* B_ad on free-standing ML h-BN: rev-vdW-DF2 (remark: not checked against measurements) formation energy when neutral (from α-B) 5.51 eV, formation energy when neutral (B-rich) 5.51 eV, formation energy when neutral (N-rich) 8.06 eV
* CH3-for-S substitution in a suspended 2H-MoS2 monolayer: hybrid DFT (HSE06) (remark: the same atoms are lower as another defect; not checked against measurements) formation energy when neutral (from graphite, H2 gas and α-S) 3.00 eV
* substitutional defect Ta_W in an unsupported 2H-WS2 sheet one monolayer thick: rev-vdW-DF2 (remark: a lower bound, as the guest's own compounds aren't counted; not checked against measurements) formation energy when neutral (W-rich, with Ta from bcc Ta) -0.42 eV, formation energy when neutral (S-rich, with Ta from bcc Ta) -2.91 eV
* Se on W's site in free-standing monolayer 2H-WSe2: hybrid DFT (HSE06) (remark: not checked against measurements) formation energy when neutral (from solid Se and bcc W) 5.52 eV, formation energy when neutral (W-rich) 6.49 eV, formation energy when neutral (Se-rich) 3.57 eV